Calculated properties

When In2AlGaSb4 [R3m] ((1+1) SL) is calculated with r²SCAN+D4 (remark: doubtful: it includes the strain energy of another functional's geometry), the formation energy is -0.19 eV per atom.

We ran DFT-PBEsol on Pt2NiPdSi4 [Pm] ((2+2) SL) (remark: doubtful: it includes the strain energy of another functional's geometry) and found that its formation energy is -0.66 eV per atom.

We ran DFT (LDA) on Fe2Sb2PS [Pm] and found that its formation energy is -0.33 eV per atom.

We ran optB88-vdW on Ni2SnBi [P-3m1] (4 + 4 superlattice) (remark: doubtful: it includes the strain energy of another functional's geometry) and found that its formation energy is -0.13 eV per atom.

We ran PBE+D3(BJ) on a sheet of Ce2TeI2 and found that its formation energy is -1.40 eV per atom.

We ran DFT-PBEsol on Mg2CdAsP [Pmm2] ((3+3) SL) and found that its formation energy is -0.36 eV per atom.

We ran DFT (LDA) on Sn4SSe2Te [Pm] and found that its formation energy is -0.39 eV per atom.

We ran SevenNet-0 (machine-learned potential) on La2SbF2Cl [P4mm] (remark: doubtful: it relaxed to a cell whose proportions differ from the given one's by over 8%) and found that its formation energy is -2.70 eV per atom.

We ran DFT-PBEsol on CdHgZnSe3 [P3m1] and found that its formation energy is -0.45 eV per atom.

When Ge2TeS3 [C2] is calculated with DFT (LDA) (remark: doubtful: it includes the strain energy of another functional's geometry), the formation energy is -0.25 eV per atom.

We ran DFT-PBE on TaAs2 [C2/m] and found that its formation energy is -0.47 eV per atom.

We ran DFT (LDA) on BaSrCd4As4 [P-3m1] ((1+1) SL) (remark: doubtful: it includes the strain energy of another functional's geometry) and found that its formation energy is -0.66 eV per atom.

We ran DFT (r2SCAN) on CdMg3Se2S2 [Cm] ((1+1) SL) and found that its formation energy is -1.36 eV per atom.

When WMoSe4 [P-6m2] is calculated with rVV10, the formation energy is -0.53 eV per atom.

We ran DFT (LDA) on a sheet of Cr2S2Se (remark: doubtful: it includes the strain energy of another functional's geometry) and found that its formation energy is -0.15 eV per atom.

When ZrTi2VSi4 [Pmmm] is calculated with PET-OMAD-S (machine-learned potential), the formation energy is -0.52 eV per atom.

When BaSrZrSnO6 [Pmm2] (2 + 2 superlattice) is calculated with DFT (LDA) (remark: doubtful: it includes the strain energy of another functional's geometry), the formation energy is -3.11 eV per atom.

We ran DFT (LDA) on BaSrZnMoO6 [F-43m] ((1+1) SL) and found that its formation energy is -2.71 eV per atom.

We ran DFT-PBE on CsRbSn2Br6 [P4/mmm] ((2+2) SL) and found that its formation energy is -1.30 eV per atom.

We ran PBE+D3(BJ) on NaCuIn2I8 [P3m1] ((1+1) SL) and found that its formation energy is -0.67 eV per atom.

When NaLiSb2Se4 [Pmm2] ((1+1) SL) is calculated with DFT (r2SCAN), the formation energy is -0.69 eV per atom.

We ran DFT-PBEsol on LiBiSn2O6 [R3] and found that its formation energy is -1.61 eV per atom.

We ran DFT-PBEsol on Ni2Pt2GeSi3 [Pm] ((2+2) SL) and found that its formation energy is -0.59 eV per atom.

We ran DFT-PBE on PbSiC2 [P63mc] and found that its formation energy is 0.84 eV per atom.

When Cd2Sn2SSe2Te [Pmm2] ((4+4) SL) is calculated with DFT-PBEsol, the formation energy is -0.40 eV per atom.

When cubic antiperovskite Li3OCl is calculated with DFT (LDA) (remark: doubtful: it includes the strain energy of another functional's geometry), the formation energy is -2.05 eV per atom.

When Li2Al3Ag3 [Pmmn] (2 + 2 superlattice) is calculated with PET-MAD-S 1.6 (machine-learned potential), the formation energy is -0.13 eV per atom.

When Sc4AlGaN6 [P4/nmm] ((2+2) SL) is calculated with DFT-PBEsol, the formation energy is -1.57 eV per atom.

We ran DFT-PBE on Cu3RhN [Pm-3m] and found that its formation energy is 0.34 eV per atom.

We ran DFT-PBE on Na2AuAs [Cmcm] and found that its formation energy is -0.50 eV per atom.

When TiMoSe2S2 [P3m1] ((4+4) SL) is calculated with rev-vdW-DF2, the formation energy is -0.99 eV per atom.

We ran DFT-PBEsol on NaLiTeSe [P3m1] ((2+2) SL) and found that its formation energy is -0.70 eV per atom.